Ru₃Sn₂S₂ in R3̄m, neutral Sn-on-Ru antisite, 28-atom cell by r2SCAN+SOC → near-Fermi-level density of states (DOS, window half-width ≈ 0.4 eV) 0.573 states/eV per atom
Ba₃IrO₇ in P4/mbm by r2SCAN meta-GGA → cell volume per atom 15.8 Å³ per atom
HfAuIn in P-6m2, Ag substituting for Au, 1 in 12 by r2SCAN meta-GGA → substitution energy E_sub 0.67 eV
Ba₅Ga₅Sn in P6̄m2, Pb atom occupying a Sn lattice site, 1 in 4 by r2SCAN meta-GGA → substitution energy E_sub 0.06 eV